First-principles data

r2SCAN+rVV10 gives Ir(111), with a quarter layer of O in fcc hollows (2×2), after adsorbing 7.9 F per nm² (1.02 nm² cell) (remark: a rebuilt layer, which a real surface needn't reach) a mean net atomic charge (Bader) before modification, surface Ir that gains 1 added F neighbours of 0.09 e, an average Bader charge on surface Ir atoms with 1 added F, after surface modification of 0.42 e, an initial mean bond distance to back-bonded Ir neighbors, intact bonds, for surface Ir that takes up 1 added F of 2.712 Å and an avg. Ir-Ir back bond length, modified surface, intact bonds, surface Ir with 1 added F of 2.698 Å.

r2SCAN on HSE06 geometries predicts that Y on Hf's site next to Zr on Hf's site in monoclinic HfO2 (P21/c) (charge +1, spin 1, about C1 symmetry, nucleus: Zr with 7 O at 2.00 to 2.27 Å, part of the defect, 3.65 Å from the atom with the most spin) (remark: the sign means little, as η is near 1) has a quadrupolar coupling constant of ⁹¹Zr of -27.3 MHz.

r2SCAN meta-GGA predicts that an added Co atom in a-ZrO2 (charge q = +2, average of all cells) (remark: not checked against measurements; a learned potential made the glass; a lower path may be missing) has a barrier to diffuse 10 Å from its lowest-energy site of 2.91 eV.

optB86b-vdW gives a parallel bilayer of MgCl2 on HfS2 in AbC CaB stacking (sites labeled bottom to top, uppercase for anions and lowercase for cations, strained to the same lattice parameter) (remark: not checked against measurements) an E − E(AbC AbC) of 57.62 meV per unit cell, a distance from the top atomic plane of the lower layer to the bottom atomic plane of the upper layer of 3.583 Å and a potential step ΔV (upper minus lower vacuum) of 104.0 mV.

rev-vdW-DF2 predicts that B2H6 adsorbed on bare Ti(0001) (coverage 0.84 per nm², reacted: split into BH2 (on Ti), BH3 (on Ti) and H (on Ti), 3 B-H bonds opened) (remark: the program warned about an electronic state) has a shortest bond from adsorbate B to surface Ti of 2.18 Å.

DFT-LDA predicts that Nd-doped polar orthorhombic ZrO2 (Pca2₁) with Nd on 6.25% of cation sites and charge-compensating vacancies on 1.56% of O sites ((111) film, equibiaxial strain -2%, one SQS realization, cell contents Zr30Nd2O63) (remark: not checked against measurements) has an average high-frequency dielectric constant ε_∞ of 5.43.

HSE06 hybrid DFT predicts that a Co substitutional on Ga in AlGa3P4 (P-43m) (ordered alloy, elemental reference states for all atomic chemical potentials) (remark: a hybrid suits this metal reservoir poorly; not checked against measurements) has an energy of defect formation with the Fermi level at the gap centre of 0.57 eV, an equilibrium charge state for a mid-gap Fermi level of -1 e, a charge-state 0 formation energy (E_F at the VB maximum) of 1.45 eV and a charge-state -1 formation energy (E_F at the VB maximum) of 1.71 eV.

r2SCAN meta-GGA predicts that an O atom (bonded to 1 In and 2 Ga at 1.83 to 2.14 Å) (the lower in coupling of 2 such) in amorphous In-Ga oxide (In:Ga = 1:2) (defect-free, quenched sample 8) (remark: such values missed their lab check; a learned potential made the glass) has a ¹⁷O QCC (C_Q) of 5.59 MHz and an asymmetry η_Q of the quadrupole coupling tensor of 0.40.